First-principles data

Calculations on the wet-etch step in which aqueous H2PO4⁻ breaks the Si-O bond of the SiO2 cluster model Si(OSiH3)2(OH)-OSiH3 (3 added explicit waters, c(etchant) = 1 mol/L, along the associative path) with r2SCAN-D4/SMD//B3LYP-D4 (remark: this method missed its lab check) yield a G(reactant complex) − G(separated reactants) at 25 °C of 3.3 kJ mol⁻¹, a ΔG of TS1 for Si-O bond formation at 25 °C with respect to the separate reactants of 41.6 kJ mol⁻¹, a free energy of the adduct intermediate relative to the isolated reactants at 25 °C of 31.5 kJ mol⁻¹, a G(TS2) − G(separated reactants) for Si–O bond breaking with H transfer at 25 °C of 49.2 kJ mol⁻¹ and a G(product complex) − G(separated reactants) at 25 °C of 14.6 kJ mol⁻¹. Calculations on the aqueous oxidation of the Si-Si bond of Si(OSiH3)(SiH3)(OH)-SiH3 (a cluster model of silicon with oxygen) by HO2⁻ (stepwise oxidation mechanism, 3 additional explicit waters, etchant concentration 1 mol/L) with r2SCAN-D4/SMD//B3LYP-D4 (remark: this method missed its lab check) yield a G(reactant complex) − G(separated reactants) at 25 °C of -22.0 kJ mol⁻¹, a ΔG of TS1 for Si-O bond formation at 25 °C with respect to the separate reactants of 10.0 kJ mol⁻¹, a free energy of the adduct intermediate relative to the isolated reactants at 25 °C of -11.9 kJ mol⁻¹, a G(TS2) − G(separated reactants) for Si–O bond making, Si–Si and O–O bond breaking and H transfer at 25 °C of -18.8 kJ mol⁻¹ and a G(product complex) − G(separated reactants) at 25 °C of -555.9 kJ mol⁻¹. With LC-ωPBE-D3(BJ)/SMD//B3LYP-D4, we obtain for the aqueous oxidation of the Si-Si bond of SiH2(SiH3)-SiH3 (a cluster model of silicon) by H2O2 with HCl (3 further explicit waters, etchant at 1 mol/L, its parts already together, one-step oxidation) (remark: this method missed its lab check) a G(reactant complex) − G(separated reactants) at 25 °C of 27.9 kJ mol⁻¹, a Gibbs energy of the transition state relative to the separated reactants (2 Si-O bonds form, Si-Si breaks, O-O breaks and H transfer, 25 °C) of 165.1 kJ/mol and a G(product complex) − G(separated reactants) at 25 °C of -461.9 kJ mol⁻¹. With ωB97M-V/SMD//B3LYP-D4, we obtain for the Si–O bond-breaking reaction of water with SiF3-OSiH3 (a cluster mimicking SiO2) promoted by aqueous ethane-1,2-diamine (3 added explicit waters, c(etchant) = 1 mol/L, along the associative path) (remark: this method missed its lab check) a G(reactant complex) − G(separated reactants) at 25 °C of 29.9 kJ mol⁻¹, a free energy of intermediate 1 (adduct) at 25 °C with respect to the separated reactants of -54.6 kJ mol⁻¹, a ΔG_TS2 (Si-O bond forming + H transfer, T = 25 °C, relative to the free reactants) of -16.1 kJ mol⁻¹, a ΔG(separated reactants → adduct Int2) at 25 °C of -44.6 kJ mol⁻¹, a G(TS3, Si-O breaking + H transfer) − G(separated reactants) at 25 °C of -15.6 kJ mol⁻¹ and a G(product complex) − G(separated reactants) at 25 °C of -48.6 kJ mol⁻¹. With ωB97M-V/C-PCM//B3LYP-D4, we obtain for the aqueous cleavage of the Si-Sn bond of SiH2(OH)-SnH3 (a cluster model of SiGeSn) by F⁻ (3 further explicit waters, etchant at 1 mol/L, direct path with no adduct) (remark: this method missed its lab check) a G(reactant complex) − G(separated reactants) at 25 °C of 24.6 kJ mol⁻¹, a Gibbs free energy change from the isolated reactants to the first transition state, where the silicon–fluorine bond forms and the silicon–tin bond breaks, at 25 °C of 37.6 kJ mol⁻¹, a Gibbs free energy of the intermediate (bond cleaved, new group on the central atom) relative to the separated reactants at 25 °C of -25.4 kJ mol⁻¹, a Gibbs energy ΔG of transition state 2 (transfer of hydrogen) relative to the infinitely separated reactants at 25 °C of 2.4 kJ mol⁻¹ and a G(product complex) − G(separated reactants) at 25 °C of -51.7 kJ mol⁻¹. With LC-ωPBE-D3(BJ)/SMD//B3LYP-D4, we obtain for the aqueous cleavage of the Si-Si bond of Si(OH)3-SiH3 (a cluster model of silicon) by HF (no further explicit waters, etchant at 1 mol/L, direct path with no adduct) (remark: this method missed its lab check) a G(reactant complex) − G(separated reactants) at 25 °C of 6.2 kJ mol⁻¹, a Gibbs energy of the transition state relative to the separated reactants (Si-F forms, Si-Si breaks and H transfer, 25 °C) of 166.1 kJ/mol and a G(product complex) − G(separated reactants) at 25 °C of -124.6 kJ mol⁻¹. With ωB97M-V/SMD//B3LYP-D4, we obtain for Si-N bond breaking in silicon nitride (modeled by the cluster Si(NH2)3-NHSiH3) by H2O with assistance from 1,2-ethanediamine in aqueous solution (3 added explicit waters, c(etchant) = 1 mol/L, along the associative path) (remark: this method missed its lab check) a G(reactant complex) − G(separated reactants) at 25 °C of 17.4 kJ mol⁻¹, a ΔG of TS1 for Si-O bond formation at 25 °C with respect to the separate reactants of 65.7 kJ mol⁻¹, a free energy of intermediate 1 (adduct) at 25 °C with respect to the separated reactants of 62.6 kJ mol⁻¹, a Gibbs energy ΔG of transition state 2 (transfer of hydrogen) relative to the infinitely separated reactants at 25 °C of 65.0 kJ mol⁻¹, a ΔG(separated reactants → adduct Int2) at 25 °C of 59.3 kJ mol⁻¹ and a ΔG(TS3, H transfer) vs. separated reactants at 25 °C of 59.8 kJ mol⁻¹. Calculations on the aqueous cleavage of the Si-N bond of Si(NH2)2(OH)-N(SiH3)2 (a cluster model of silicon nitride) by HF2⁻ (3 further explicit waters, etchant at 1 mol/L, associative path) with ωB97M-V/C-PCM//B3LYP-D4 (remark: this method missed its lab check) yield a G(reactant complex) − G(separated reactants) at 25 °C of 27.3 kJ mol⁻¹, a ΔG of TS1 for Si-F bond formation at 25 °C with respect to the separate reactants of 54.3 kJ mol⁻¹, a free energy of intermediate 1 (adduct) at 25 °C with respect to the separated reactants of -5.4 kJ mol⁻¹, a ΔG(separated reactants → adduct Int2) at 25 °C of 35.8 kJ mol⁻¹, a ΔG(TS3, H transfer) vs. separated reactants at 25 °C of 58.8 kJ mol⁻¹ and a relative Gibbs energy of intermediate 3 (adduct, 25 °C, separated reactants = 0) of 52.0 kJ mol⁻¹.